Computed values

Within PET-OMat-S (machine-learned potential), RbAgBr2 (space group P-3m1) is found to have an elastic constant C11 of 29.42 GPa, an elastic constant C12 of 18.28 GPa, an elastic constant C13 of 15.08 GPa, an elastic constant C33 of 40.69 GPa and an elastic constant C44 of 3.63 GPa.
Within MACE-MPA-0 (machine-learned potential), Cu5Co3 (space group Im-3m) is found to have an elastic constant C11 of 139.4 GPa, an elastic constant C12 of 158.1 GPa and an elastic constant C44 of 127.9 GPa.
SnO2 (space group P3_221) was studied in PBE+D3(BJ), where its elastic constant C11 equals 17.82 GPa, its elastic constant C12 equals 15.13 GPa, its elastic constant C13 equals 9.67 GPa, its elastic constant C33 equals 42.50 GPa and its elastic constant C44 equals 1.08 GPa.
Within PET-OMat-S (machine-learned potential), Mo3RuCo2Si3 (space group P3m1) is found to have an elastic constant C11 of 261.2 GPa, an elastic constant C12 of 155.1 GPa, an elastic constant C13 of 145.1 GPa, an elastic constant C33 of 286.1 GPa and an elastic constant C44 of -40.25 GPa.
Pb2ZnSe3 (space group P-3m1) was studied in PBE, where its elastic constant C11 equals 59.32 GPa, its elastic constant C12 equals 55.67 GPa, its elastic constant C13 equals 40.52 GPa, its elastic constant C33 equals 82.86 GPa and its elastic constant C44 equals 18.25 GPa.
Nb2CrFe (space group P4/mmm) was studied in SevenNet-0 (machine-learned potential), where its elastic constant C11 equals 345.6 GPa, its elastic constant C12 equals 160.0 GPa, its elastic constant C13 equals 161.4 GPa, its elastic constant C33 equals 334.4 GPa and its elastic constant C44 equals -34.91 GPa.
MnPbSTe (space group R3m) was studied in MACE-MPA-0 (machine-learned potential) (remark: not the ground state; doubtful: it relaxed to a cell whose proportions differ from the given one's by over 8%), where its elastic constant C11 equals 38.91 GPa, its elastic constant C12 equals 28.42 GPa, its elastic constant C13 equals 35.83 GPa, its elastic constant C33 equals 57.25 GPa and its elastic constant C44 equals -1.12 GPa.
LiMgGa2Ge2 (space group P3m1) was studied in MACE-MPA-0 (machine-learned potential), where its elastic constant C11 equals 44.11 GPa, its elastic constant C12 equals 59.15 GPa, its elastic constant C13 equals 30.60 GPa, its elastic constant C33 equals 60.97 GPa and its elastic constant C44 equals 16.27 GPa.
Within LDA, CdSnO2 (space group P4mm) (remark: doubtful: the cell is unstable against strain in DFT) is found to have an elastic constant C11 of 45.63 GPa, an elastic constant C12 of 80.31 GPa, an elastic constant C13 of 21.44 GPa, an elastic constant C33 of 29.13 GPa and an elastic constant C44 of -21.09 GPa.
Within SevenNet-l3i5 (machine-learned potential), TiGe (space group F-43m) (remark: doubtful: the cell is unstable against strain in DFT) is found to have an elastic constant C11 of 38.60 GPa, an elastic constant C12 of 35.58 GPa and an elastic constant C44 of -1.07 GPa.
Fe4PtNi2 (space group R-3m) was studied in PET-OMat-S (machine-learned potential), where its elastic constant C11 equals 246.7 GPa, its elastic constant C12 equals 144.1 GPa, its elastic constant C13 equals 79.73 GPa, its elastic constant C33 equals 312.0 GPa and its elastic constant C44 equals 25.73 GPa.
Within PET-OMAD-S+D3(BJ) (machine-learned potential), Na2O (space group Pn-3m) (on the lattice of Ag2O) is found to have an elastic constant C11 of 67.13 GPa, an elastic constant C12 of 69.98 GPa and an elastic constant C44 of 25.90 GPa.
Within PET-OMAD-S (machine-learned potential), In2B3N5 (space group R3m) is found to have an elastic constant C11 of 212.6 GPa, an elastic constant C12 of 196.6 GPa, an elastic constant C13 of 145.2 GPa, an elastic constant C33 of 524.3 GPa and an elastic constant C44 of -107.2 GPa.
ZnGeO2 (space group P4mm) was studied in rev-vdW-DF2 (remark: doubtful: the cell is unstable against strain in DFT), where its elastic constant C11 equals 69.98 GPa, its elastic constant C12 equals 92.02 GPa, its elastic constant C13 equals 11.01 GPa, its elastic constant C33 equals 17.23 GPa and its elastic constant C44 equals -8.65 GPa.
Within PET-MAD-S 1.6+D3(BJ) (machine-learned potential), InSbSTe2 (space group R3m) is found to have an elastic constant C11 of 30.63 GPa, an elastic constant C12 of 70.81 GPa, an elastic constant C13 of 17.98 GPa, an elastic constant C33 of 39.52 GPa and an elastic constant C44 of -2.24 GPa.
KLiTe2 (space group P63/mmc) was studied in PBEsol (remark: doubtful: the cell is unstable against strain in DFT), where its elastic constant C11 equals 22.41 GPa, its elastic constant C12 equals 16.16 GPa, its elastic constant C13 equals 13.50 GPa, its elastic constant C33 equals 28.44 GPa and its elastic constant C44 equals -47.69 GPa.
Within GFN1-xTB (tight binding), Bi7AsTe4 (space group P3m1) is found to have an elastic constant C11 of 91.37 GPa, an elastic constant C12 of 59.85 GPa, an elastic constant C13 of 78.53 GPa, an elastic constant C33 of 118.2 GPa and an elastic constant C44 of -17.19 GPa.
In2NiAg (space group F-43m) was studied in PBE (remark: doubtful: the cell is unstable against strain in DFT), where its elastic constant C11 equals 53.96 GPa, its elastic constant C12 equals 82.61 GPa and its elastic constant C44 equals 6.34 GPa.
ScAlO3 (space group R-3c) was studied in PBE (remark: doubtful: the cell is unstable against strain in DFT), where its elastic constant C11 equals 216.1 GPa, its elastic constant C12 equals 352.1 GPa, its elastic constant C13 equals 82.40 GPa, its elastic constant C33 equals 298.8 GPa and its elastic constant C44 equals 94.97 GPa.
Within PET-MAD-S 1.6 (machine-learned potential), TiPdAgAl (space group F-43m) is found to have an elastic constant C11 of 131.8 GPa, an elastic constant C12 of 135.6 GPa and an elastic constant C44 of 61.93 GPa.
CdGeTi2O6 (space group R3) was studied in SevenNet-l3i5 (machine-learned potential), where its elastic constant C11 equals 178.6 GPa, its elastic constant C12 equals 93.64 GPa, its elastic constant C13 equals 46.38 GPa, its elastic constant C33 equals 75.70 GPa and its elastic constant C44 equals -3.46 GPa.
When Pt (Fm-3m) is measured, the C11 is 346.7 GPa (cubic, single crystal), the C12 is 251 GPa (cubic, single crystal, 298 K) and the C44 is 76.5 GPa (single crystal, 300 K). Within GFN1-xTB (tight binding), fcc Pt is found to have an elastic constant C11 of 196.5 GPa, an elastic constant C12 of 192.9 GPa and an elastic constant C44 of -29.87 GPa.
ordered Sn1.5Ge0.5C (space group P3m1) was studied in PET-OMAD-S (machine-learned potential), where its elastic constant C11 equals 121.6 GPa, its elastic constant C12 equals 52.81 GPa, its elastic constant C13 equals 31.99 GPa, its elastic constant C33 equals 109.8 GPa and its elastic constant C44 equals -16.05 GPa.
ZrSi3C4 (space group R3m) was studied in PBEsol (remark: doubtful: the cell is unstable against strain in DFT), where its elastic constant C11 equals 319.9 GPa, its elastic constant C12 equals 153.6 GPa, its elastic constant C13 equals 78.63 GPa, its elastic constant C33 equals 454.1 GPa and its elastic constant C44 equals -341.6 GPa.
NiGe (space group Pm-3m) was studied in MACE-MPA-0 (machine-learned potential), where its elastic constant C11 equals 133.7 GPa, its elastic constant C12 equals 109.4 GPa and its elastic constant C44 equals -9.33 GPa.
In2HfNbSi2 (space group P-3m1) was studied in SevenNet-0 (machine-learned potential), where its elastic constant C11 equals 134.5 GPa, its elastic constant C12 equals 165.4 GPa, its elastic constant C13 equals 83.54 GPa, its elastic constant C33 equals 188.6 GPa and its elastic constant C44 equals 4.84 GPa.
Within PET-OMat-S (machine-learned potential), LiScFe2O4 (space group P4/mmm) is found to have an elastic constant C11 of 290.2 GPa, an elastic constant C12 of 167.6 GPa, an elastic constant C13 of 5.72 GPa, an elastic constant C33 of 134.7 GPa and an elastic constant C44 of -395.4 GPa.
Nb3Sn (space group Pm-3m) was studied in PBE (remark: doubtful: the cell is unstable against strain in DFT), where its elastic constant C11 equals 121.9 GPa, its elastic constant C12 equals 180.6 GPa and its elastic constant C44 equals 83.46 GPa.
HfZrGeTiO8 (space group I-4) (with the lattice vectors of HfZrGeSiO8) was studied in PBEsol, where its elastic constant C11 equals 448.2 GPa, its elastic constant C12 equals 232.5 GPa, its elastic constant C13 equals 154.7 GPa, its elastic constant C33 equals 354.8 GPa and its elastic constant C44 equals 37.31 GPa.
Sn4Ge2SeTe5 (space group P3m1) was studied in SevenNet-0 (machine-learned potential), where its elastic constant C11 equals 51.71 GPa, its elastic constant C12 equals 22.44 GPa, its elastic constant C13 equals 22.47 GPa, its elastic constant C33 equals 36.18 GPa and its elastic constant C44 equals -8.01 GPa.
Cu2AuAl (space group Fm-3m) was studied in EAM (force field) (remark: doubtful: the cell is unstable against strain in DFT), where its elastic constant C11 equals 79.33 GPa, its elastic constant C12 equals 98.96 GPa and its elastic constant C44 equals 55.28 GPa.
Within LDA, MnAl (space group Pm-3m) (remark: doubtful: the cell is unstable against strain in DFT) is found to have an elastic constant C11 of 169.4 GPa, an elastic constant C12 of 187.7 GPa and an elastic constant C44 of 122.7 GPa.